At the TASK on r2SCAN geometries level, β-Ga2O3 (C2/m) with As on 1.67% of the Ga sites (6.3×10²⁰ cm⁻³) (periodic array of neutral dopants, site beside 6 O, at the undoped r2SCAN lattice, site symmetry m, no spin-orbit coupling) (remark: not checked against measurements; another form is close in energy, and other methods may prefer it) shows a calculated band center of the As s-derived in-gap state above the valence band edge of 1.81 eV, a calculated bottom of the As s in-gap level, above E_VBM of 1.77 eV, a calculated top of the As s level in the gap above the valence band edge of 1.82 eV, an As s gap-state filling of 100 % and an arsenic share of the arsenic s level in the band gap of 29 %.